Computed values

| Formula | Symmetry | Method | DOS within ~0.2 eV of EF [states/eV per atom] | Average Fermi velocity [10⁵ m/s] |
|---|---|---|---|---|
| hcp Pb | P63/mmc | SCAN | 0.544 | 11.58 |